According to DFT-r2SCAN, a Zn atom (bonded to 4 O; to 5 O without the defect; 2.45 Å from the defect) at an O vacancy (charge +2; the missing O was bonded to 1 In, 1 Ga and 2 Zn; nearest metals In at 2.3 Å, Zn at 2.4 Å, Zn at 2.5 Å, Ga at 2.8 Å and Zn at 3.4 Å) in low-density non-crystalline InGaZnO4 (mass density 5.24 g/cm³) (remark: such values missed their lab check; a learned potential made the glass) has a quadrupole coupling C_Q of ⁶⁷Zn of -22.5 MHz and a field-gradient asymmetry η of 0.44.